Computed values

In2GaSe2S, sheet by HSE06@PBE -> calculated bandgap energy 2.42 eV
NbMoN2 [P-3m1, No. 164], +3% uniaxial strain along [0001], other dimensions held by PBE -> electronic density of states near the Fermi level (within about 0.2 eV) 0.430 states/eV per atom, uniaxial stress (+ tensile, − compressive) 21.18 GPa
TaSiC2 [P3m1, No. 156], P3m1 order with 25% unlike pairs by PBE -> electronic density of states near the Fermi level (within about 0.4 eV) 0.258 states/eV per atom
OsFe5Pt2 [Cmmm, No. 65] by PBE -> ΔHf 0.00 eV atom⁻¹